Calculated properties

Task: estimate the rev-vdW-DF2 result for the reaction ZrF* → Zr* + F* on Al-terminated D023-ZrAl3(110).
Answer: zirconium-fluorine distance in the activated complex (bond being broken) 4.03 Å, imaginary frequency of the transition state (magnitude, rigid slab) 56 cm⁻¹, net Bader charge on the adsorbate in the activated complex -0.36 e and zero-point energy contribution to the forward activation barrier -0.01 eV